Task: estimate the r2SCAN meta-GGA result for tetragonal Ag1 Co4 Ru5 in P4/mmm ([100] axis strained by +2%, remaining dimensions unchanged) (remark: doubtful).
Answer: net magnetic moment 0.93 μB/atom

Q: What does HSE06 hybrid DFT give for monoclinic Bi1 O2 Sr2 Te3 Y1 in Cm (under biaxial strain of -1.2% in the (001) plane)?
A: The calculated band gap is 2.36 eV.

Q: What does r2SCAN meta-GGA give for rhombohedral Hf5 W2 in R3̄m?
A: The volume is 20.1 Å³/atom.

Q: What does DFT (PBEsol) give for hexagonal Bi1 Ca1 Cu1 in P6₃mc (remark: without LO-TO splitting)?
A: The highest zone-center phonon frequency is 224 cm-1.